Computed values

At the DFT-r2SCAN level, Rh₃Ga₁₆ [#68] shows a mean Rh Bader volume of 18.3 Å³ and a mean Ga Bader volume of 16.4 Å³.
At the r²SCAN+rVV10 level, Sr2CaP2 [Cmc21] shows a phosphorus 3p occupation number per atom of 5.0 and a mean energy of the filled phosphorus 3p states measured from the valence band edge of -0.96 eV.
According to r²SCAN+rVV10, Sr4BiP2 [I-42d] has a L* value of 57, a colour parameter a* of -4, a CIELAB b* of -16 and a C*ab of 16.
At the r²SCAN+U level, Ca₂Co₂O₅ [#57] shows an ωp of 1.40 eV, a vF,rms of 3.24 ×10⁵ m/s, a λ × ρ0 of 90.7 ×10⁻¹⁶ Ω m², a smallest principal plasma frequency of 1.20 eV, a maximum Drude plasma frequency of 1.54 eV and an electrical resistivity times electron mean free path (ρ·λ) for transport along the best axis of 86.4 ×10⁻¹⁶ Ω m².
At the DFT-r2SCAN level, Cs₂InF₆ [#186] shows an on-site magnetic moment m_In of 0.06 μ_B.
At the r²SCAN+rVV10 level, CaMnSb₂ [#129] shows a formation energy per atom of -0.69 eV/atom.
At the r²SCAN+rVV10 level, Tl₂LaYS₄ [#10] shows an energy separation between the two highest valence bands of 0.60 eV.
At the r²SCAN+U+rVV10 level, InCrSnCl₆ [#149] shows a mean atoms-in-molecules (AIM) charge on In of 0.87 e, a mean atoms-in-molecules (AIM) charge on Cr of 1.65 e, a mean atoms-in-molecules (AIM) charge on Sn of 1.36 e and a mean atoms-in-molecules (AIM) charge on Cl of -0.65 e.